With LDA on r2SCAN+rVV10 geometries, we obtain for a vacuum-separated ZrO$_2$ (111) slab containing 6 cation planes and constructed from the non-centrosymmetric orthorhombic structure (space group Pca2_1) (polar axis c, with 1 × (OH⁻ added on the positive face and H⁺ added on the negative face), doped with 1 Si for Zr per 46 Å² cell, dopants in the outermost cation layer at the polarization's positive face) (remark: not checked against measurements; sensitive to the arrangement of H) a change in E$_{vac}$(positive polar face) − E$_{vac}$(negative polar face) due to doping of 0.30 eV. With r2SCAN+rVV10, we obtain for a free-standing ZrO$_2$ slab (parent phase: tetragonal P42/nmc, orientation: (101), cation layers: 6) (indexed on a 3.6 × 3.6 × 5.2 Å cell, with 2 H2O taken up on each face, doped with 1 La for Zr and 1 interstitial H per 45 Å² cell, dopants in the outermost cation layer) (remark: not checked against measurements; includes a lasting rearrangement of the host; sensitive to the arrangement of H) a vacuum-level step change ΔΔE_vac (doped minus undoped, dopant side minus opposite side) of -0.52 eV. With r2SCAN+rVV10, we obtain for a free-standing (-111) film of 6 cation layers cut from monoclinic (P21/c) Hf0.5Zr0.5O2 (Hf and Zr in alternate planes, with 2 H2O taken up on each face, doped with 2 Gd for Hf and 1 O vacancy per 44 Å² cell, dopants in the middle layers) (remark: not checked against measurements; sensitive to the arrangement of H; its sign can depend on which middle layer the dopants took) a change in vacuum level difference upon doping (initially higher-E$_{vac}$ face minus initially lower-E$_{vac}$ face) of 0.46 eV. Calculations on a free-standing (001) film of 6 cation layers cut from polar orthorhombic (Pca21) HfO2 (polar axis c, 1×2 cell, with 2 × (OH⁻ added on the positive face and H⁺ added on the negative face), doped with 2 N for O and 1 O vacancy per 52 Å² cell, dopants in the middle layers) with PBEsol on r2SCAN+rVV10 geometries (remark: not checked against measurements; the doped film is only metastable; includes a rearrangement of a face; sensitive to the arrangement of H; its sign can depend on which middle layer the dopants took) yield a change in E$_{vac}$(positive polar face) − E$_{vac}$(negative polar face) due to doping of -0.30 eV. With r2SCAN+rVV10, we obtain for an M-phase (P21/c) HfO$_2$ ($\bar{1}$11) film with 6 layers of metal ions and vacuum on both sides (with 2 H2O taken up on each face, doped with 1 Si for Hf per 44 Å² cell, dopants in the outermost cation layer) (remark: not checked against measurements; includes a lasting rearrangement of the host; sensitive to the arrangement of H) a vacuum-level step change ΔΔE_vac (doped minus undoped, dopant side minus opposite side) of 0.87 eV. With LDA on r2SCAN+rVV10 geometries, we obtain for a vacuum-separated ZrO$_2$ (001) slab containing 6 cation planes and constructed from the non-centrosymmetric orthorhombic structure (space group Pca2_1) (polar c axis, 1×2 cell, 2 OH⁻ on the P+ face and 2 H⁺ on the P− face, 2 Nd_Zr + 1 V_O per 53 Å² cell, Nd in the outermost cation layer of the P− face) (remark: not checked against measurements; sensitive to the arrangement of H) a change in E$_{vac}$(positive polar face) − E$_{vac}$(negative polar face) due to doping of -0.20 eV. With r2SCAN+rVV10, we obtain for an M-phase (P21/c) ZrO$_2$ ($\bar{1}$11) film with 6 layers of metal ions and vacuum on both sides (with 2 H2O taken up on each face, doped with 2 N for O and 1 O vacancy per 44 Å² cell, dopants in the second cation layer) (remark: not checked against measurements; sensitive to the arrangement of H) a vacuum-level step change ΔΔE_vac (doped minus undoped, dopant side minus opposite side) of 0.23 eV. With r2SCAN on r2SCAN+rVV10 geometries, we obtain for a free-standing (0001) film of 7 cation layers cut from wurtzite (P63mc) GaN (2×2 cell, with 3 × (OH⁻ added on the positive face and H⁺ added on the negative face), doped with 1 Y for Ga per 35 Å² cell, dopants in the outermost cation layer at the polarization's negative face) (remark: not checked against measurements; sensitive to the arrangement of H) a change in E$_{vac}$(positive polar face) − E$_{vac}$(negative polar face) due to doping of -0.33 eV. Calculations on a vacuum-separated Hf$_{0.5}$Zr$_{0.5}$O$_2$ (111) slab containing 6 cation planes and constructed from the non-centrosymmetric orthorhombic structure (space group Pca2_1) (polar axis c, Hf and Zr in alternate planes, with 1 × (OH⁻ added on the positive face and H⁺ added on the negative face), doped with 1 Si for Hf per 45 Å² cell, dopants in the outermost cation layer at the polarization's negative face) with r2SCAN on r2SCAN+rVV10 geometries (remark: not checked against measurements; includes a lasting rearrangement of the host; sensitive to the arrangement of H) yield a change in E$_{vac}$(positive polar face) − E$_{vac}$(negative polar face) due to doping of -0.90 eV.